Simulation summary

Q: What does r²SCAN give for Mn substitution for Si at the (112)[1$\bar{1}$0] symmetric tilt GB in C11b-type MoSi$_2$ (Si-site substitution at the loosest site, GB area per solute 0.82 nm²) (remark: not checked against measurements)?
A: The E$_{seg}$ relative to a substitutional site in bulk MoSi$_2$ (negative if bound) is -0.31 eV.

Task: estimate the r²SCAN result for S substituting for Mo at the coincidence interface of tetragonal MoSi2(110) with Si-terminated 3C-SiC(111) (solute coverage 1 atom per 0.71 nm², 4:9 coincidence cell, 0.1° rotation, SiC strained -2% and -2.3%) (remark: not checked against measurements; an idealized interface, with no sites tried inside the SiC; the solute relaxes over 1 Å off that site).
Answer: impurity segregation energy at the most favourable site with respect to a substitutional lattice site in bulk MoSi$_2$ (negative = exothermic) -4.19 eV

Q: What does r²SCAN give for Si substituting for Mo at the coincidence interface of tetragonal MoSi2(110) with TiN(001) (antisite on the Mo sublattice at 1.2 Å from the interfacial plane, 1.06 nm² per antisite, 6:12 supercell matching, rotation 1.7°, in-plane strain in TiN of 2.7% and -3.8%) (remark: not checked against measurements; an idealized interface, with no sites tried inside the TiN)?
A: The E$_{seg}$ relative to a substitutional site in bulk MoSi$_2$ (negative if bound) is -3.30 eV.

Task: estimate the GGA-PBEsol result for B substituting for Si at the coincidence interface of tetragonal MoSi$_2$(110) with Ta-terminated WC-type TaN(0001) (solute coverage 1 atom per 0.71 nm², 4:9 coincidence cell, 0.1° rotation, TaN strained 2.8% and 2.5%) (remark: not checked against measurements; an idealized interface, with no sites tried inside the TaN).
Answer: impurity segregation energy at the most favourable site with respect to a substitutional lattice site in bulk MoSi$_2$ (negative = exothermic) -1.04 eV

Q: What does r²SCAN give for Cl substituting for Mo at the coincidence interface of tetragonal MoSi2(110) with β-Si3N4(0001) (one solute atom per 0.53 nm², matched at 3:1 surface cells, rotated by 29.9°, Si3N4 strained by 3.1% and 2.8%) (remark: not checked against measurements; an idealized interface, with no sites tried inside the Si3N4)?
A: The impurity segregation energy at the most favourable site with respect to a substitutional lattice site in bulk MoSi$_2$ (negative = exothermic) is -5.93 eV.

Q: What does r²SCAN give for Cl substituting for Mo at the coincidence interface of tetragonal MoSi2(110) with N-terminated wurtzite AlN(000-1) (substituting for Mo 1.3 Å from the interface plane, one solute atom per 0.71 nm², matched at 4:9 surface cells, rotated by 0.1°, AlN strained by -2.8% and -3.1%) (remark: not checked against measurements; an idealized interface, with no sites tried inside the AlN)?
A: The E$_{seg}$ relative to a substitutional site in bulk MoSi$_2$ (negative if bound) is -4.51 eV.

Q: What does GGA-PBEsol give for Cl substituting for Si at the metastable form of the coincidence interface of tetragonal MoSi2(110) with O-terminated α-quartz SiO2(0001) (solute coverage 1 atom per 1.59 nm², 9:7 coincidence cell, 19° rotation, SiO$_2$ strained 4.4% and 4%) (remark: not checked against measurements; an idealized interface, with no sites tried inside the SiO2; the partner has distorted; the clean interface may be only metastable; the solute relaxes over 1 Å off that site)?
A: The impurity segregation energy at the most favourable site with respect to a substitutional lattice site in bulk MoSi$_2$ (negative = exothermic) is -3.76 eV.

Q: What does RPBE give for S substituting for Si at the coincidence interface of tetragonal MoSi2(110) with Ru(0001) (solute coverage 1 atom per 1.24 nm², 7:19 coincidence cell, 4.2° rotation, Ru strained 1.6% and 1.3%) (remark: not checked against measurements; an idealized interface, with no sites tried inside the Ru)?
A: The impurity segregation energy at the most favourable site with respect to a substitutional lattice site in bulk MoSi$_2$ (negative = exothermic) is -1.18 eV.

Task: estimate the r²SCAN result for Cl substituting for Mo at the coincidence interface of tetragonal MoSi2(110) with bcc Ta(110) (substituting on the most compressed Mo site, one solute atom per 1.06 nm², matched at 3:7 surface cells, rotated by 24.7°, Ta strained by 1.4% and -3.1%) (remark: not checked against measurements; an idealized interface, with no sites tried inside the Ta; a lower, rearranged form isn't counted).
Answer: E$_{seg}$ relative to a substitutional site in bulk MoSi$_2$ (negative if bound) -0.33 eV